Relaxed structures from a DFT study of one CO2 molecule in amorphous As2Se3

They can include metastable forms, forms that only their symmetry keeps from distorting, and reference structures, such as a clean host or a free molecule. Many lattices were held, and may come from another functional. Learned potentials proposed many of the starting structures, and made any amorphous part.

A cell of the film with one added CO2 (42 As, 1 C, 2 O and 63 Se atoms), relaxed in r2SCAN+rVV10:
108
Lattice="14.4986 0.0658 0.3982 0.066 14.5726 -0.5141 0.3982 -0.5143 14.3585" pbc="T T T"
Se 3.847 5.949 0.084
As 11.189 3.684 0.227
C 2.268 9.149 0.223
As 1.119 13.664 0.251
Se 7.183 3.592 0.425
O 3.18 9.665 0.739
Se 8.721 13.429 0.666
Se 12.518 7.395 0.869
Se 0.22 11.544 1.054
As 14.415 6.045 1.428
Se 10.31 10.193 1.367
Se 10.298 1.867 1.542
Se 2.189 3.317 1.522
As 8.577 8.559 1.51
As 4.422 4.219 1.634
Se 3.115 13.854 1.58
Se 13.312 3.849 1.833
As 7.128 12.728 2.351
As 8.311 2.848 2.485
As 9.336 5.133 2.754
Se 11.618 13.124 2.802
Se 5.859 0.276 3.213
As 3.757 8.133 3.239
Se 7.087 9.361 3.224
Se 1.329 8.388 3.358
Se 3.458 10.572 3.549
As 13.866 12.554 3.488
Se 10.241 7.886 3.736
Se 3.942 5.209 3.848
Se 14.502 6.467 3.799
As 1.959 3.835 3.924
Se 7.33 5.671 3.927
As 2.054 0.193 4.066
Se 8.41 13.299 4.328
Se 10.974 4.554 4.436
Se 13.157 10.442 4.415
Se 13.355 1.793 4.463
As 10.97 11.499 4.5
Se 3.485 2.057 4.63
As 10.934 2.156 4.73
As 8.14 7.86 4.801
Se 3.331 13.432 5.116
As 6.561 0.215 5.551
Se 4.407 7.946 5.572
Se 7.551 2.412 5.671
As 4.46 10.33 5.717
As 1.385 12.365 6.063
Se 11.314 13.131 6.301
Se 8.048 10.862 6.574
As 13.428 1.303 6.833
Se 2.556 5.374 6.773
Se 11.419 6.438 7.143
Se 14.492 8.145 7.109
Se 11.198 2.135 7.178
As 6.307 12.305 7.346
Se 2.623 10.781 7.361
As 2.078 3.106 7.496
Se 11.107 9.722 7.517
Se 8.261 4.992 7.641
Se 14.169 3.38 7.87
As 12.369 11.738 7.948
Se 0.777 13.93 7.871
As 8.146 2.606 8.022
As 0.889 6.43 8.216
As 7.988 9.119 8.249
Se 7.791 14 8.267
As 12.524 8.048 8.536
Se 5.553 8.949 8.502
Se 4.023 0.179 8.627
As 10.292 5.248 8.889
Se 6.125 2.789 9.28
Se 2.273 8.025 9.368
As 2.567 13.408 9.416
As 5.767 11.11 9.544
Se 2.566 3.648 9.81
Se 11.229 12.676 9.85
As 5.943 0.506 10.06
Se 9.597 7.173 10.243
Se 8 10.556 10.209
Se 14.573 11.151 10.371
As 0.73 2.438 10.705
Se 5.12 5.687 10.71
As 13.345 13.162 10.945
As 3.057 6.798 11.299
Se 8.684 4.221 11.527
Se 1.704 0.389 11.674
Se 12.232 5.178 11.877
As 6.294 7.419 11.928
As 4.465 13.527 11.88
Se 4.277 8.777 11.995
Se 12.302 8.833 12.185
Se 8.568 0.548 12.263
As 10.03 6.079 12.336
As 14.184 10.329 12.628
Se 1.145 3.726 12.702
Se 6.441 12.498 12.827
As 13.578 6.928 12.889
Se 2.755 12.017 12.902
Se 12.711 1.524 13.234
As 9.304 2.619 13.18
Se 13.015 12.333 13.222
Se 4.802 1.049 13.466
As 9.637 10.788 13.857
As 7.005 0.118 14.147
O 1.743 8.117 14.079
Se 6.33 6.542 14.218
Se 7.674 9.464 14.155
As 14.805 1.969 14.435

A cell of the film with one added CO2 (42 As, 1 C, 2 O and 63 Se atoms), relaxed in r2SCAN+rVV10:
108
Lattice="14.4986 0.0658 0.3982 0.066 14.5726 -0.5141 0.3982 -0.5143 14.3585" pbc="T T T"
Se 4.41 5.487 0.127
As 11.819 3.486 0.388
Se 7.576 3.238 0.494
As 1.135 13.823 0.498
Se 8.601 13.584 0.588
Se 12.399 7.02 0.871
Se 3.435 13.902 1.248
As 8.889 8.612 1.346
As 14.488 5.907 1.359
Se 0.381 11.667 1.386
Se 2.597 3.287 1.46
Se 10.866 1.621 1.591
Se 13.731 3.627 1.837
Se 10.185 10.547 1.778
Se 3.883 10.344 1.877
As 4.84 4.107 2.014
As 7.201 12.783 2.363
As 8.817 2.503 2.488
As 3.521 7.997 2.546
As 9.546 4.902 2.651
Se 1.171 8.502 2.765
Se 6.862 8.589 2.79
Se 6.01 0.31 3.23
Se 11.616 13.237 3.179
Se 0.129 6.457 3.293
As 5.387 10.475 3.727
As 2.308 -0.077 3.793
As 2.102 3.631 3.823
Se 7.44 5.263 3.771
Se 10.14 7.905 3.795
As 13.912 12.676 3.782
Se 3.92 5.199 4.074
Se 11.035 4.745 4.509
Se 8.377 13.153 4.454
Se 3.511 1.832 4.697
As 8.012 7.506 4.673
Se 4.336 8.59 4.805
Se 13.212 10.613 4.815
Se 3.55 13.024 4.795
As 11.015 11.675 4.943
Se 13.221 1.862 5.007
As 10.855 2.395 4.961
As 1.773 11.578 5.61
As 6.533 0.099 5.662
Se 7.435 2.328 5.808
O 0.856 0.367 6.067
Se 7.691 10.336 6.463
Se 11.258 13.369 6.695
Se 2.275 6.692 6.836
C 1.329 0.919 6.983
As 1.743 4.378 6.983
Se 3.299 10.429 7.116
As 6.136 11.977 7.218
As 13.211 2.328 7.365
Se 10.854 2.602 7.405
Se 10.826 6.799 7.366
Se 13.835 4.688 7.477
Se 0.86 12.706 7.59
Se 14.023 8.782 7.734
O 1.774 1.517 7.882
Se 7.774 4.961 7.905
Se 7.731 13.752 7.947
Se 10.726 10.053 7.991
Se 4.013 14.057 8.057
As 7.807 2.547 8.194
As 12.145 11.967 8.427
As 7.871 8.908 8.452
As 0.788 7.184 8.686
As 12.003 8.252 8.942
Se 5.473 8.703 8.938
As 2.79 12.111 8.886
As 9.885 5.327 9.028
Se 5.646 2.333 9.228
Se 2.472 4.254 9.319
As 5.72 10.995 9.581
As 5.902 0.026 9.925
Se 2.185 8.61 10.043
Se 8.019 10.647 10.118
As 0.674 3.049 10.298
Se 11.156 13.164 10.27
Se 9.097 7.01 10.649
Se 14.12 10.922 10.712
Se 1.581 0.85 10.916
Se 4.799 5.792 10.979
As 13.322 13.13 11.408
Se 8.646 3.699 11.562
Se 12.036 5.129 11.74
As 2.767 6.9 11.683
As 4.154 13.507 11.714
As 6.041 7.525 12.151
Se 8.315 0.169 12.256
Se 1.237 3.861 12.49
As 9.771 5.625 12.508
Se 11.838 8.756 12.595
Se 2.035 12.616 12.605
Se 5.972 12.378 12.847
As 13.284 6.84 12.89
Se 13.021 1.447 13.013
Se 3.973 8.515 13.013
As 13.823 10.16 12.981
Se 4.642 1.11 13.069
As 0.897 1.53 13.138
As 9.503 2.076 13.114
Se 12.887 12.291 13.644
Se 6.821 6.182 14.043
Se 7.965 9.447 13.99
As 9.828 10.955 13.994
As 6.654 0.027 14.059

A cell of the film with one added CO2 (42 As, 1 C, 2 O and 63 Se atoms), relaxed in r2SCAN+rVV10:
108
Lattice="14.4986 0.0658 0.3982 0.066 14.5726 -0.5141 0.3982 -0.5143 14.3585" pbc="T T T"
Se 4.511 5.434 0.138
As 11.961 3.454 0.379
Se 7.75 3.262 0.516
Se 8.573 13.632 0.539
As 0.965 13.886 0.522
Se 12.561 6.972 0.809
As 0.147 5.789 0.918
As 9.012 8.626 1.233
Se 3.226 14.091 1.3
Se 0.329 11.677 1.383
Se 11.004 1.564 1.522
Se 2.786 3.235 1.506
Se 10.232 10.598 1.712
Se 13.919 3.559 1.774
Se 4 10.263 1.83
As 4.994 4.095 2.049
As 7.084 12.886 2.272
As 8.992 2.464 2.482
As 3.608 7.935 2.504
As 9.771 4.854 2.662
Se 1.274 8.473 2.741
Se 7.027 8.486 2.724
Se 5.979 0.447 3.174
Se 11.556 13.32 3.212
Se 0.232 6.426 3.25
As 5.568 10.374 3.638
Se 10.368 7.908 3.67
As 13.868 12.74 3.754
As 2.205 3.627 3.856
Se 7.734 5.234 3.892
As 2.241 -0.096 4
Se 4.064 5.141 4.136
Se 11.4 4.673 4.404
Se 8.259 13.117 4.381
As 8.281 7.527 4.627
Se 3.725 12.933 4.649
Se 4.521 8.49 4.739
Se 13.215 10.697 4.849
Se 3.423 1.79 4.933
As 11.131 2.356 4.985
As 10.981 11.713 4.957
As 2.096 11.218 5.204
Se 13.484 1.839 5.401
As 6.511 0.166 5.607
Se 7.559 2.324 5.77
Se 7.63 10.338 6.471
Se 11.105 13.388 6.725
As 1.618 4.522 6.814
Se 2.364 6.79 6.853
Se 0.814 12.293 6.939
Se 3.484 10.324 6.985
As 6.062 11.978 7.182
Se 13.745 5.143 7.254
Se 10.745 6.821 7.31
Se 10.812 2.709 7.386
As 13.187 2.825 7.593
O 1.054 0.979 7.669
Se 14.011 8.767 7.721
Se 3.843 14.139 7.811
Se 7.686 4.999 7.946
Se 10.73 10.067 7.945
Se 7.609 13.82 7.896
As 7.762 2.58 8.183
As 12.077 12.021 8.444
As 7.857 8.971 8.5
As 2.63 12.12 8.527
C 14.633 0.556 8.605
As 0.845 7.239 8.698
As 11.973 8.241 8.895
As 9.833 5.347 8.994
Se 5.468 8.755 9.032
Se 5.53 2.381 9.051
Se 2.422 4.202 9.11
O 13.692 0.126 9.155
As 5.677 11.077 9.587
As 5.69 0.073 9.767
Se 2.201 8.715 10.046
Se 7.994 10.766 10.1
As 0.705 3.046 10.267
Se 11.032 13.048 10.356
Se 14.1 10.963 10.624
Se 9.12 7.026 10.652
Se 1.723 0.894 10.876
Se 4.768 5.803 10.95
As 13.252 13.13 11.386
Se 8.713 3.691 11.555
As 2.752 6.946 11.646
Se 12.087 5.11 11.688
As 4.104 13.547 11.704
As 6.033 7.518 12.128
Se 8.25 0.224 12.189
Se 1.333 3.914 12.422
As 9.836 5.621 12.485
Se 11.948 8.723 12.57
Se 1.951 12.749 12.625
As 13.392 6.799 12.815
As 13.913 10.166 12.895
Se 5.917 12.452 12.882
Se 4.614 1.157 13.01
Se 13.161 1.453 12.978
As 1.029 1.574 13.108
As 9.573 2.034 13.07
Se 3.972 8.473 13.053
Se 12.918 12.254 13.622
Se 8.008 9.445 13.943
As 6.629 0.103 14.022
Se 6.884 6.162 13.979
As 9.827 11.014 13.95

A cell of the film with one added CO2 (42 As, 1 C, 2 O and 63 Se atoms), relaxed in r2SCAN+rVV10:
108
Lattice="14.1079 -0.1771 -0.0477 -0.1862 14.6482 0.2747 -0.0532 0.2652 14.6009" pbc="T T T"
Se 12.256 0.098 0.011
O 13.192 3.257 0.243
As 2.967 11.595 0.358
C 12.062 3.246 0.536
Se 4.744 9.984 0.636
As 9.714 6.417 0.74
Se 0.176 6.539 0.714
O 10.924 3.239 0.819
Se 2.467 7.07 0.858
As 10.669 12.861 0.967
Se 8.321 0.503 1.169
Se 2.313 0.634 1.441
As 4.421 1.859 1.383
Se 12.383 11.277 1.737
Se 6.415 6.22 1.878
Se 3.656 4.087 1.966
Se 10.481 8.309 1.979
Se 5.023 13.408 2.037
Se 8.098 11.392 2.134
As 0.175 12.884 2.069
Se 1.651 10.962 2.296
As 7.257 13.505 2.949
As 11.579 0.182 2.982
As 9.566 1.595 2.958
As 7.03 8.295 2.96
Se 12.894 2.095 3.494
As 7.676 5.049 3.627
As 12.077 7.433 3.612
Se 4.882 9.355 3.661
Se 11.13 5.227 3.862
As 3.773 13.589 4.112
As 0.859 1.188 4.167
Se 4.097 1.366 4.399
Se 3.289 6.707 4.503
Se -0.047 13.517 4.46
As 6.453 1.694 4.972
Se 7.567 7.062 4.965
Se 9.664 14.557 4.958
As 2.023 4.703 5.074
Se 6.111 4.077 5.197
Se -0.124 10.325 5.202
Se 10.975 8.683 5.377
Se 5.528 12.841 5.568
As 12.362 4.504 5.857
Se 0.188 6.119 5.86
As 2.205 10.477 5.881
Se 5.328 9.3 5.952
Se 0.374 1.663 6.487
Se 9.516 2.85 6.474
As 4 7.387 6.713
As 13.007 8.612 6.692
Se 3.127 4.235 7.136
As 11 1.099 7.182
Se 6.446 1.229 7.352
Se 8.7 10.98 7.394
As 11.049 11.664 7.433
Se 1.906 12.328 7.435
As 4.595 14.092 7.421
As 2.492 1.915 7.565
Se 11.36 5.821 7.635
Se 2.192 8.789 7.583
As 9.974 4.087 8.536
Se 9.203 14.285 8.5
Se 6.574 8.49 8.608
Se 12.153 9.883 8.582
As 8.952 8.993 8.713
Se 5.403 12.497 9.037
As -0.058 4.14 9.084
Se 11.496 2.344 9.292
As 3.167 11.598 9.383
Se 12.975 13.951 9.374
Se 1.252 6.183 9.486
As 10.805 12.816 9.597
Se 1.476 2.297 9.704
Se 6.397 4.626 10.187
Se 3.969 7.378 10.39
Se 2.3 13.585 10.505
Se 9.516 6.484 10.646
As 0.169 12.45 10.604
As 8.521 2.046 10.73
Se 6.367 0.902 10.755
As 6.189 8.219 10.947
Se 8.86 10.113 10.883
Se 13.01 4.277 11.185
As 4.267 5.135 11.253
As 7.412 13.584 11.629
Se 13.665 8.037 11.671
Se 5.356 10.354 11.7
As 0.653 6.078 11.788
Se 9.575 0.222 11.904
As 7.782 5.452 11.995
As 10.046 8.377 12.129
As 13.034 0.287 12.337
Se 8.767 3.381 12.718
Se 0.836 1.908 12.843
Se 13.666 12.698 12.869
As 3.878 9.095 13.207
Se 1.887 10.475 13.217
Se 4.237 2.117 13.511
Se 5.09 5.665 13.47
As 2.52 0.428 13.628
Se 9.966 11.958 13.562
Se 11.534 6.29 13.848
Se 6.418 13.423 13.835
Se 8.369 8.132 13.871
As 12.962 8.247 13.974
As 7.639 11.405 14.343
As 2.896 5.157 14.443

A cell of the film with one added CO2 (42 As, 1 C, 2 O and 63 Se atoms), relaxed in r2SCAN+rVV10:
108
Lattice="14.1079 -0.1771 -0.0477 -0.1862 14.6482 0.2747 -0.0532 0.2652 14.6009" pbc="T T T"
Se 12.101 0.182 0.02
As 2.916 11.629 0.306
O 12.6 3.259 0.446
Se 4.69 10.025 0.603
As 9.832 6.379 0.704
Se 0.201 6.655 0.659
Se 2.507 7.103 0.942
As 10.631 12.851 0.914
C 13.63 3.345 0.991
Se 8.243 0.381 1.096
As 4.482 1.846 1.405
Se 2.334 0.683 1.476
O 0.558 3.629 1.574
Se 12.374 11.301 1.687
Se 6.658 6.293 1.944
Se 10.566 8.291 1.928
Se 3.949 4.131 2.01
Se 8.058 11.282 1.992
Se 4.966 13.343 2.003
As 0.147 12.922 2.077
Se 1.631 11.007 2.267
As 9.512 1.494 2.844
As 7.213 13.362 2.872
As 11.479 0.008 3.038
As 7.212 8.288 3.196
Se 12.686 1.96 3.638
As 12.159 7.448 3.577
As 7.738 5.004 3.746
Se 4.983 9.312 3.682
Se 11.23 5.227 3.78
As 3.752 13.508 4.105
As 0.742 1.185 4.207
Se 4.031 1.288 4.386
Se 3.315 6.695 4.513
Se -0.058 13.481 4.485
As 6.384 1.638 4.941
Se 9.487 14.544 4.942
As 2.013 4.7 5.045
Se 6.032 4.018 5.149
Se 7.536 6.94 5.177
Se -0.101 10.294 5.171
Se 11.001 8.671 5.327
Se 5.539 12.818 5.552
As 12.383 4.521 5.827
Se 0.207 6.132 5.869
As 2.215 10.467 5.883
Se 5.329 9.29 5.989
Se 9.482 2.853 6.41
Se 0.321 1.63 6.535
As 3.995 7.371 6.735
As 13.004 8.619 6.685
As 10.942 1.089 7.134
Se 3.106 4.19 7.11
Se 6.395 1.216 7.326
Se 8.665 10.958 7.376
As 11.004 11.677 7.399
Se 1.869 12.32 7.425
As 4.56 14.068 7.391
As 2.454 1.881 7.589
Se 11.33 5.831 7.577
Se 2.187 8.787 7.59
As 9.942 4.095 8.467
Se 12.137 9.918 8.55
Se 9.142 14.296 8.488
Se 6.564 8.442 8.623
As 8.934 8.978 8.704
As -0.065 4.124 9.055
Se 5.345 12.514 9.056
Se 11.461 2.352 9.222
As 3.107 11.602 9.389
Se 12.906 13.973 9.392
Se 1.289 6.131 9.454
As 10.744 12.82 9.569
Se 1.454 2.294 9.73
Se 6.386 4.615 10.228
Se 3.964 7.36 10.389
Se 2.244 13.598 10.499
Se 9.513 6.448 10.641
As 0.1 12.504 10.662
Se 6.364 0.969 10.758
As 8.512 2.117 10.807
Se 8.819 10.077 10.883
As 6.168 8.237 10.969
Se 12.959 4.307 11.125
As 4.268 5.151 11.316
Se 13.731 8.043 11.571
As 7.402 13.627 11.561
As 0.646 6.056 11.745
Se 5.284 10.363 11.669
Se 9.558 0.243 11.902
As 7.769 5.478 12.022
As 10.074 8.355 12.09
As 12.999 0.411 12.392
Se 8.73 3.419 12.825
Se 13.659 12.834 12.928
Se 0.769 2.072 12.951
As 3.811 9.109 13.203
Se 1.815 10.484 13.199
Se 4.256 2.16 13.541
Se 5.118 5.761 13.503
Se 9.968 11.961 13.483
As 2.468 0.549 13.66
Se 6.386 13.386 13.749
Se 11.643 6.301 13.792
Se 8.444 8.103 13.873
As 12.994 8.319 13.858
As 7.631 11.371 14.197
As 2.987 5.191 14.553

A cell of the film with one added CO2 (42 As, 1 C, 2 O and 63 Se atoms), relaxed in r2SCAN+rVV10:
108
Lattice="14.1079 -0.1771 -0.0477 -0.1862 14.6482 0.2747 -0.0532 0.2652 14.6009" pbc="T T T"
As 3 11.665 0.403
Se 4.695 9.946 0.607
As 10.655 12.579 0.749
As 9.7 6.217 0.965
Se 0.13 6.213 1.05
Se 2.373 6.964 1.075
Se 8.445 0.727 1.226
Se 2.55 0.405 1.382
As 12.283 0.795 1.434
As 4.599 1.732 1.418
Se 12.341 11.15 1.693
Se 8.649 11.577 1.814
Se 6.22 6.187 1.894
Se 3.733 3.917 2.045
Se 10.525 8.204 2.032
As 0.1 12.893 2.031
Se 5.472 13.317 2.068
Se 1.629 11.018 2.309
As 10.262 1.702 2.594
Se 13.519 2.43 2.709
As 6.933 8.271 2.865
As 7.713 13.668 3.029
As 7.596 5.015 3.553
As 12.109 7.381 3.72
Se 4.82 9.33 3.687
Se 11.145 5.178 3.772
As 1.012 1.189 3.908
As 4.14 13.415 4.088
Se 10.371 -0.008 4.205
Se -0.17 13.624 4.329
Se 4.225 1.188 4.372
Se 3.078 6.739 4.557
O 8.023 10.201 4.73
Se 7.665 7.07 4.818
C 8.972 10.884 4.782
O 9.898 11.596 4.778
As 6.555 1.688 5.01
As 1.802 4.716 5.01
Se 6.109 4.063 5.195
Se 13.883 10.251 5.323
Se 11.011 8.482 5.586
Se 5.835 12.831 5.692
As 12.161 4.408 5.84
Se -0.003 6.031 6.032
Se 5.221 9.222 5.976
As 2.115 10.612 6.015
Se 0.156 1.816 6.119
Se 9.446 2.64 6.103
As 10.972 0.925 6.774
As 3.811 7.394 6.766
Se 3.073 4.062 6.913
As 13.096 8.588 6.852
Se 6.403 1.292 7.396
As 2.169 1.859 7.42
As 4.614 14.142 7.365
Se 10.903 5.69 7.475
Se 1.762 12.479 7.548
Se 2.127 8.921 7.718
As 11.104 11.489 7.678
Se 8.72 10.895 7.881
Se 9.216 14.131 8.218
As 9.637 3.797 8.27
Se 6.584 8.287 8.63
As 8.98 8.711 8.832
Se 12.219 9.726 8.834
As 13.688 4.026 8.901
Se 11.284 2.253 9.049
Se 5.197 12.787 9.271
Se 0.962 6.226 9.422
Se 1.167 2.406 9.518
As 2.951 11.84 9.544
Se 12.832 14.095 9.463
As 10.736 12.868 9.646
Se 3.833 7.24 10.349
Se 6.21 4.445 10.367
Se 2.068 13.831 10.638
Se 6.803 1.087 10.764
Se 9.37 5.998 10.8
As 6.067 8.016 10.941
Se 12.775 4.253 11.128
Se 8.918 9.663 11.055
As -0.105 12.848 11.061
As 8.814 2.286 11.414
As 4.074 5.049 11.368
As 7.759 13.673 11.512
As 0.602 5.843 11.748
Se 5.347 10.204 11.683
Se 13.752 7.839 12.014
Se 9.793 0.232 12.22
As 13.262 1.275 12.221
As 7.491 5.403 12.207
As 10.093 7.87 12.22
Se 1.26 2.45 12.931
As 3.71 9.143 13.176
Se 1.839 10.69 13.223
Se 13.462 13.611 13.222
Se 10.002 11.588 13.351
As 2.631 0.592 13.508
Se 4.601 1.975 13.546
Se 8.219 3.463 13.466
Se 4.913 5.795 13.523
Se 6.51 13.275 13.567
Se 11.86 2.213 13.978
Se 8.418 7.837 13.953
As 7.647 11.253 14.121
Se 11.516 5.84 14.159
As 12.892 7.841 14.26
As 2.832 5.114 14.614

A cell of the film with one added CO2 (42 As, 1 C, 2 O and 63 Se atoms), relaxed in r2SCAN+rVV10:
108
Lattice="14.1079 -0.1771 -0.0477 -0.1862 14.6482 0.2747 -0.0532 0.2652 14.6009" pbc="T T T"
As 3.093 11.648 0.466
O 6.969 3.377 0.752
Se 0.148 6.219 0.841
As 9.674 6.437 0.804
Se 4.745 9.909 0.773
C 8.13 3.4 0.881
O 9.29 3.477 1.025
Se 2.393 6.958 1
As 10.644 12.51 0.985
Se 8.668 0.436 1.427
Se 2.559 0.404 1.482
As 4.577 1.773 1.475
As 12.447 0.652 1.58
Se 12.447 11.116 1.757
Se 10.501 8.383 1.89
Se 3.757 3.982 2.061
Se 6.344 6.37 2.059
As 0.184 12.896 2.075
Se 8.711 11.433 2.183
Se 5.472 13.307 2.217
Se 1.704 11.012 2.353
Se 13.583 2.436 2.731
As 10.433 1.34 2.909
As 6.976 8.407 3.172
As 7.669 13.509 3.257
As 12.08 7.476 3.527
Se 11.123 5.261 3.6
As 7.601 5.144 3.803
Se 4.804 9.433 3.831
As 1.061 1.236 3.998
As 4.095 13.462 4.211
Se 4.226 1.246 4.444
Se -0.077 13.643 4.376
Se 3.208 6.708 4.614
Se 10.278 14.258 4.8
As 1.899 4.695 5.045
As 6.541 1.705 5.165
Se 7.496 7.141 5.155
Se 13.917 10.242 5.179
Se 6.049 4.084 5.327
Se 10.952 8.658 5.314
As 12.205 4.462 5.636
Se 0.038 6.069 5.849
Se 5.787 12.866 5.809
As 2.089 10.604 6.034
Se 9.427 2.676 6.093
Se 5.172 9.336 6.13
Se 0.119 1.818 6.186
As 12.982 8.609 6.651
As 10.883 0.887 6.774
As 3.815 7.42 6.847
Se 2.99 4.091 7.079
Se 11.026 5.747 7.322
As 11.003 11.569 7.348
Se 8.643 10.896 7.419
As 2.122 1.849 7.508
As 4.517 14.082 7.489
Se 6.271 1.287 7.553
Se 1.618 12.412 7.603
Se 2.002 8.852 7.677
As 9.726 3.926 8.205
Se 9.08 14.225 8.268
Se 12.103 9.831 8.562
Se 6.52 8.461 8.684
As 8.924 8.864 8.673
As 13.75 4.039 8.967
Se 11.304 2.408 9.135
Se 5.055 12.522 9.258
Se 12.704 14.059 9.448
Se 1.182 6.135 9.481
As 10.625 12.784 9.459
Se 1.105 2.33 9.614
As 2.782 11.73 9.594
Se 6.244 4.496 10.233
As 8.593 1.803 10.502
Se 9.445 6.321 10.525
Se 3.922 7.377 10.478
Se 1.939 13.752 10.684
Se 6.384 0.725 10.814
Se 8.965 9.944 10.86
As 6.187 8.097 11.015
As 13.851 12.636 11.012
Se 12.817 4.364 11.161
As 4.199 5.146 11.389
As 7.435 13.408 11.619
As 0.648 5.936 11.787
As 7.795 5.245 11.926
Se 13.782 7.951 11.873
Se 5.518 10.247 11.892
Se 9.488 14.661 11.969
As 10.071 8.133 12.066
As 13.092 1.244 12.363
Se 8.924 3.198 12.44
Se 1.064 2.461 13.098
Se 13.324 13.566 13.227
As 3.841 9.109 13.298
Se 1.959 10.638 13.289
Se 5.114 5.779 13.54
As 2.51 0.632 13.606
Se 4.456 2.042 13.597
Se 9.96 11.592 13.569
Se 8.36 7.985 13.771
Se 6.583 13.305 13.897
Se 11.478 5.986 13.995
As 12.931 7.931 14.116
Se 11.646 1.961 14.179
As 7.646 11.222 14.434
As 2.985 5.121 14.557

A cell of the film with one added CO2 (42 As, 1 C, 2 O and 63 Se atoms), relaxed in r2SCAN+rVV10:
108
Lattice="14.1079 -0.1771 -0.0477 -0.1862 14.6482 0.2747 -0.0532 0.2652 14.6009" pbc="T T T"
As 3.087 11.753 0.291
Se -0.003 5.861 0.635
As 9.529 6.166 0.786
Se 4.579 9.908 0.77
Se 2.204 6.72 0.921
As 10.675 12.721 0.858
Se 8.538 0.764 1.403
Se 2.632 0.614 1.521
As 4.769 1.761 1.485
As 12.362 0.871 1.622
O 0.013 8.949 1.84
Se 12.421 11.403 1.81
Se 10.311 8.155 1.865
Se 6.245 6.543 2.026
As 0.15 13.222 2.028
Se 4.09 4.019 2.093
Se 8.817 11.665 2.163
Se 5.519 13.306 2.21
Se 1.872 11.542 2.368
Se 13.569 2.616 2.791
C 0.641 8.763 2.81
As 10.327 1.629 2.875
As 6.897 8.556 3.185
As 7.713 13.738 3.225
As 11.801 7.414 3.631
As 7.546 5.264 3.717
O 1.259 8.552 3.776
Se 10.938 5.198 3.851
Se 4.692 9.498 3.856
As 1.086 1.433 4.035
As 4.203 13.463 4.235
Se 4.331 1.258 4.431
Se -0.067 13.855 4.36
Se 3.38 6.537 4.689
Se 10.244 14.492 4.702
As 1.953 4.634 5.114
Se 7.434 7.221 5.122
As 6.633 1.752 5.159
Se 6.123 4.13 5.33
Se 10.708 8.762 5.31
Se 13.645 10.629 5.317
As 12.281 4.459 5.782
Se 0.104 6.081 5.85
Se 5.927 12.89 5.815
As 1.901 10.742 5.994
Se 9.509 2.706 6.17
Se 5.032 9.412 6.156
Se 0.158 1.843 6.263
As 12.828 8.727 6.512
As 10.935 0.925 6.904
As 3.682 7.502 6.889
Se 3.103 4.01 7.103
Se 6.377 1.337 7.547
Se 11.187 5.751 7.512
As 10.929 11.572 7.526
As 4.632 14.132 7.473
As 2.173 1.808 7.566
Se 1.776 8.927 7.557
Se 8.569 10.918 7.611
Se 1.68 12.555 7.609
As 9.765 3.948 8.281
Se 9.113 14.235 8.365
Se 12.026 9.724 8.581
Se 6.429 8.452 8.704
As 8.839 8.822 8.742
As 13.767 3.993 8.951
Se 11.315 2.351 9.149
Se 5.111 12.649 9.323
Se 1.075 6.185 9.401
Se 12.733 14.038 9.507
As 2.84 11.773 9.56
As 10.629 12.813 9.62
Se 1.167 2.334 9.664
Se 6.113 4.425 10.239
Se 3.811 7.342 10.455
Se 9.302 6.149 10.584
Se 6.471 0.747 10.829
Se 1.983 13.709 10.782
As 8.518 2.057 11.017
As 6.048 8.122 11.031
Se 8.886 9.818 10.961
Se 12.828 4.315 11.144
As 13.879 12.611 11.074
As 4.061 5.112 11.37
As 0.628 5.948 11.73
As 7.596 13.463 11.665
Se 13.634 7.894 11.878
Se 5.324 10.26 11.879
Se 9.678 0.184 11.99
As 7.502 5.345 12
As 9.988 7.958 12.105
As 13.155 1.262 12.355
Se 1.113 2.493 13.082
Se 8.37 3.354 13.059
As 3.671 9.112 13.307
Se 13.344 13.579 13.27
Se 1.755 10.603 13.369
Se 5 5.78 13.514
Se 4.573 2.016 13.597
Se 9.957 11.584 13.566
As 2.571 0.69 13.665
Se 8.274 7.852 13.813
Se 11.298 5.748 13.912
Se 6.568 13.261 13.864
Se 11.719 2.11 14.139
As 12.764 7.682 14.107
As 7.705 11.257 14.525
As 3.013 4.919 14.631
